First-principles data

| Formula | System | Functional | Remark | Initial-state ΔBE(O 1s) vs. the O mean in the defect-free film [eV] | Initial-state O 1s core-level binding energy shift relative to the same atom in the defect-free structure [eV] |
|---|---|---|---|---|---|
| am-InGaZnO₄ | O atom (bonded to 3 In and 1 Zn; 3.39 Å from the defect) at interstitial H (charge -1; as a hydroxyl; nearest metals In at 2.5 Å, In at 2.5 Å, In at 2.6 Å, Zn at 2.9 Å and Ga at 3.1 Å) | DFT-r2SCAN | not checked against measurements; a learned potential made the glass; metals trap two of the electrons, and in HSE06 such forms are almost never as stable as charge +1; includes a lasting rearrangement of the glass; without the cell's charged background, about 0.2 eV higher per unit of positive charge; with the core hole its sign may differ | -0.05 | 0.16 |